Computed values

The recoil ejection of NH from the surface of a-Si3N4 with F and NH (rearranged structure) (NH recoiling as a unit along the outward normal, bound to the surface by 2 N–Si bonds, its N initially 0.68 Å below the uppermost atom, 1.16 nm² supercell at 0 K) was studied in r2SCAN molecular dynamics (remark: not checked against measurements; a learned potential made the glass; the threshold for a recoil of one of its atoms alone could be quite different), where its Eth for recoil ejection equals 8.44 eV and its threshold recoil energy as a multiple of the removal energy without relaxation equals 1.23.
The recoil ejection of SiCl from the surface of Cl-modified Si(100) (6.8 Cl atoms/nm² added to the clean p(2×2) buckled-dimer surface) (entire SiCl fragment knocked perpendicularly away from the surface, initially held by 3 Si–Si bonds with its Si atom 1.94 Å lower than the highest atom, lateral cell area 1.18 nm², 0 K) was studied in r2SCAN molecular dynamics (remark: this method missed its lab check on differences between elements' cohesive energies; the threshold for a recoil of one of its atoms alone could be quite different), where its Eth for recoil ejection equals 9.30 eV and its threshold recoil energy as a multiple of the removal energy without relaxation equals 1.49.
The recoil ejection of NH2 from the surface of aminated monoclinic HfO2(001), with 3.8 bridging NH2 and 3.8 bridging OH per nm² (NH2 recoiling as a unit along the outward normal, bound to the surface by 2 N–Hf bonds, its N initially 0.82 Å below the uppermost atom, 1.06 nm² supercell at 0 K) was studied in r2SCAN molecular dynamics (remark: not checked against measurements; the threshold for a recoil of one of its atoms alone could be quite different), where its Eth for recoil ejection equals 5.79 eV and its threshold recoil energy as a multiple of the removal energy without relaxation equals 1.16.
The recoil ejection of F from the surface of H-terminated Si0.5Ge0.5(100)-(2×1) (one H per dimer atom) after addition of 1.6 HF per nm² (momentum imparted along the outward normal to F lying 0.23 Å below the uppermost atom and held to the surface by 1 F-Si bond, 1.22 nm² surface cell at 0 K) was studied in r2SCAN molecular dynamics (remark: not checked against measurements), where its Eth for recoil ejection equals 7.74 eV and its threshold recoil energy as a multiple of the removal energy without relaxation equals 1.23.
The recoil ejection of O from the surface of initially bare TiN(100), then modified (N replaced by O: 8.4 per nm²) (PKA: O with 5 O–Ti bonds to the surface, depth from topmost atom: 0.18 Å, direction: outward normal, cell: 0.71 nm², temperature: 0 K) was studied in r2SCAN molecular dynamics (remark: not checked against measurements), where its Eth for recoil ejection equals 9.30 eV and its threshold recoil energy as a multiple of the removal energy without relaxation equals 1.10.